Computed values

| formula | system | theory | remark | result |
|---|---|---|---|---|
| Hf₂Si₂O₅N₂ with an amorphous structure | reaction Si-O + HF → Si-F + H-O of one molecule with one Si-O bond, average of 2 typical bonds | r²SCAN on r²SCAN+rVV10 geometries | barely checked against measurements; a learned potential made the glass; probably about 0.2 eV too low, to judge by coupled cluster on molecules; the search is unsure in glasses with a metal; many such bonds gave no path; the molecule may have easier ways to react; at some sites the attacked bond doesn't fully break; at some sites a higher saddle may lie on the way | barrier height ΔE‡ relative to the infinitely separated molecule and glass 0.84 eV |
| perovskite SrTiO₃:Y,Al (1 Y_Sr + 1 Al_Ti per 8 f.u.) | SG P1, 1 SQS cell, unstressed, pc axes a ≤ b ≤ c | r²SCAN+rVV10 | not checked against measurements; omits the quantum motion that keeps real SrTiO3 non-polar; includes local shifts around the defects | mean Ti polar displacement along the a axis 0.013 Å; b component of the average Ti polar displacement 0.032 Å; mean Ti polar displacement along the c axis 0.046 Å |
| the reaction Cu(P(CH3)3)* → Cu* + P(CH3)3* on Al-terminated θ-CuAl2(001) | - | optB88-vdW//rev-vdW-DF2 | the same calculation in rev-vdW-DF2 missed its lab check | E_TS − E_IS, with the adsorbed reactant as initial state 0.74 eV |
| gaseous TaCl3I | name: trichloroiodotantalum | ωB97M-V//ωB97X-D3(BJ) | - | E(cation//cation) − E(cation//neutral) -0.33 eV; E(anion, optimized) − E(anion, neutral geometry) -0.30 eV |
| SiCl₂ on Si-terminated TaSi₂(101̄2) | - | optB88-vdW//rev-vdW-DF2 | the same calculation in rev-vdW-DF2 missed its lab check on binding energies | G_ads (harmonic), 10 Pa, 200 °C -0.69 eV; G_ads (harmonic), 10 Pa, 300 °C -0.44 eV; G_ads (harmonic), 10 Pa, 400 °C -0.19 eV |
| aqueous [MnF3(H2O)3]⁻ | distorted octahedral, sextet | B3LYP-D4/C-PCM with no outer waters | - | bond distance d(O–H) for the H with the most positive atomic charge 0.970 Å; ZPVE 198.0 kJ mol⁻¹; coordination number of the Mn center 6 |
| amorphous InGaZnO4 (cooled at 3 K/ps) | O atom (bonded to 1 In, 1 Ga and 1 Zn; 3.52 Å from the defect) at interstitial H (charge -1; as a hydroxyl; nearest metals In at 2.5 Å, Zn at 2.6 Å, In at 2.6 Å, Ga at 2.8 Å and Zn at 2.8 Å) | LAK on r²SCAN geometries | such values missed their lab check; a learned potential made the glass; it may ionize in a larger cell; metals trap two of the electrons, and in HSE06 such forms are almost never as stable as charge +1 | C_Q (e²qQ/h) of ¹⁷O -2.20 MHz |
| gas-phase ligand exchange Si(CH3)3(N(CH3)2) + BH3 → SiH(CH3)3 + BH2N(CH3)2 | - | ωB97X-D3(BJ) | - | reaction entropy ΔS_r (298 K, 1 bar) 1.2 J/(mol K); change in zero-point energy on reaction 11.4 kJ mol⁻¹ |